{"compound": "bare r-TiO2(110) (r = rutile)", "system": "reaction Ti(OiPr)* + iPrOH(g) → Ti(OiPr)2* + H* (on O) at a top Ti atom (originally bonded to 5 O), 1.15 nm² slab cell", "method": "ωB97M-V//r²SCAN+rVV10", "remark": "not checked against measurements; a state may be metastable; sensitive to the slab's thickness", "reaction energy of the ligand's uptake [eV]": -0.05}
{"compound": "fluorinated MgO(111), with 13.1 F per nm²", "system": "reaction MgCl* + F* + HCl(g) → MgCl2* + HF(g) at a top Mg atom (originally bonded to 3 O and 3 F), 1.22 nm² slab cell", "method": "ωB97M-V//r²SCAN+rVV10", "remark": "not checked against measurements; a state may be metastable", "reaction energy of the ligand's uptake [eV]": 0.81}